Simulation summary

| Crystal | Space group | Case | Functional | Remark | Result |
|---|---|---|---|---|---|
| wurtzite AlN | P63mc | Zn on Al's site next to a vacancy of N, charge +1, spin 1/2, about Cs symmetry, nucleus: N with 4 Al at 1.85 to 1.91 Å, 1.85 Å from the atom with the most spin, mean of 2 alike | HSE06 | - | isotropic hyperfine parameter A_iso of ¹⁴N 5.26 MHz; dipolar hyperfine coupling T of ¹⁴N (A∥ = A_iso + 2T) 1.54 MHz; ¹⁴N nuclear quadrupole coupling constant 0.45 MHz; EFG asymmetry parameter η 0.25; local spin population from Voronoi analysis 0.029 electrons; Ns↑ − Ns↓ in the atom's PAW sphere 0.002 electrons |
| substitutionally Ce-doped MgZnO2 (Pmc21, 12.5% of Mg sites, 2.6×10²¹ cm⁻³) | - | ordered alloy supercell, periodic charge-neutral doping, pristine r2SCAN lattice constants, SOC not included | r²SCAN | not checked against measurements | doping-induced valence band edge shift (aligned at the host cores) -0.106 eV; spectral weight retained by the valence band edge 87 %; Ce-projected weight of the valence-band edge 0.4 %; minority-minus-majority spin splitting of the valence band maximum (VBM) 0.001 eV; ΔE_CBM (doped minus undoped, host cores aligned) -0.016 eV; CBM spectral weight 88 % |